{"compound": "Hf2VMo3", "space_group": "R-3m", "method": "PBE", "G [GPa]": 65.8, "modulus of elasticity in tension [GPa]": 177}
{"compound": "YbAs2O4Cl", "space_group": "Pnc2", "method": "r2SCAN", "formation energy from the elements [eV atom⁻¹]": -1.97}
{"compound": "Y₄Cu₃Al₅", "space_group": "No. 10", "method": "r2SCAN", "atomic volume [Å³/atom]": 18.8}
{"compound": "β-gold monoselenide", "space_group": "No. 12", "method": "r²SCAN+rVV10", "total magnetic moment per atom [μB/atom]": 0.00}
{"compound": "CoScAc₂O₆", "space_group": "No. 225", "method": "r²SCAN+U", "theoretical energy band gap [eV]": 3.24}
{"compound": "Ra2CdBi2", "space_group": "Ibam", "method": "r²SCAN+rVV10", "atomic volume [Å³/atom]": 42.0}
{"compound": "BaPbCu2O4", "space_group": "I4mm", "method": "r2SCAN", "largest site-resolved magnetic moment [μ_B]": 0.47, "volume magnetization μ_0M [T]": 0.00, "Fermi-level spin polarization magnitude [%]": 0.0, "energy of the lowest non-ferromagnetic order relative to the ferromagnetic state [meV per magnetic atom]": -29}
{"compound": "KSiClO₃", "space_group": "No. 160", "method": "r²SCAN+rVV10", "formation energy from the elements [eV atom⁻¹]": -2.22}
{"compound": "BaZn₂", "space_group": "No. 74", "method": "r2SCAN", "atomic volume [Å³/atom]": 25.8}
{"compound": "WMnB", "space_group": "P4/mbm", "system": "no spin", "method": "r2SCAN", "crystallographic density D_x [g cm⁻³]": 13.16, "atomization energy per atom [eV atom⁻¹]": 5.94, "density of states at the Fermi level [per eV per atom]": 0.84}
{"compound": "K₂FeIO₆", "space_group": "No. 164", "method": "r2SCAN", "formation energy from the elements [eV atom⁻¹]": -1.12}
{"compound": "gamma-silver tungstate", "space_group": "No. 227", "method": "PBE", "crystallographic density D_x [g cm⁻³]": 7.22, "energy relative to the most stable decomposition products [meV/atom]": 38, "atomization energy per atom [eV atom⁻¹]": 4.95, "experiment": "Ag2WO4 (high-temperature, Pnn2): density 7.88 g/cm³"}